Computed values

| formula | symmetry | case | theory | remark | net magnetic moment μ [μ_B/atom] | experiment |
|---|---|---|---|---|---|---|
| iron cobalt boride (FeCoB2) | #119 | - | GGA-PBEsol | - | 0.38 | - |
| Co-Pd-Ni compound CoPdNi | #156 | (11-20) facet, t_film = 3.9 Å | revPBE | - | 1.03 | - |
| fcc cobalt | - | - | r2SCAN meta-GGA | - | 1.81 | saturation moment per atom 1.7 μB (fcc, bulk phase value) |
| Mn2Fe2Co | C2/m | (100) surface, 11.5 Å film | GGA-PBEsol | - | 2.00 | - |
| ZnMnPCl | #160 | sheet, 3-layer stack | PBE+D3(BJ) | not the ground state; doubtful: the k-mesh, or the interpolation on it, may be too coarse | 1.23 | - |
| L12 Fe3Pt | Pm-3m | (111) surface, 4.2 Å film | GGA-PBEsol | - | 2.26 | - |
| MnCoSi | Pnma | (010) surface, 7.1 Å film | DFT-LDA | - | 1.15 | - |
| beta-MnNi | - | - | WC | - | 2.16 | - |
| barium chromium arsenide (BaCr2As2) | #139 | (101) facet, t_film = 3.8 Å | GGA-PBEsol | not the ground state | 1.60 | - |
| scacchite (manganese chloride) | #166 | sheet, 2-layer stack | DFT-LDA | not the ground state | 1.67 | - |
| Rh-Co compound RhCo | #187 | - | LDA (VWN) | - | 1.09 | - |
| Fe-Co compound Fe3Co | #65 | (010) facet, t_film = 8.1 Å | r2SCAN meta-GGA | - | 2.55 | - |
| Heusler SnMnNi2 | - | (110) facet, t_film = 8.4 Å | r2SCAN meta-GGA | - | 1.16 | - |
| Ni-Cu compound Ni3Cu | #12 | - | GGA-PBE | - | 0.38 | - |
| B2 MnPd | Pm-3m | (110) surface, 4.3 Å film | GGA-PBEsol | not the ground state | 2.31 | - |
| Pd-Fe compound Pd3Fe | #59 | - | GGA-PBE | - | 1.03 | Pd3Fe (Cu3Au type, Pm-3m): saturation moment per atom 1.1 μB (atomically ordered, low temperature) |
| Fe6SnGe2Si3 | P3m1 | - | WC | - | 0.53 | - |
| NdB6 | Pm-3m | (110) surface, 8.7 Å film | r2SCAN meta-GGA | - | 0.51 | - |
| iron monoantimonide | #194 | (10-10) facet, t_film = 6.8 Å | GGA-PBE | - | 1.01 | - |
| Fe-Co compound FeCo2 | #139 | - | GGA-PBE | - | 1.88 | - |
| SnGeCr2Te6 | - | sheet | SCAN | - | 0.60 | - |
| FeAl | Pm-3m | - | DFT-LDA | - | 0.34 | - |
| Ti-Cu compound TiCu | - | (001) film, around 12 angstroms thick, outermost titanium swapped out for zirconium | GGA-PBE | - | 0.15 | - |
| Mn-Fe compound MnFe6 | #12 | (100) facet, t_film = 10.1 Å | r2SCAN meta-GGA | - | 2.85 | - |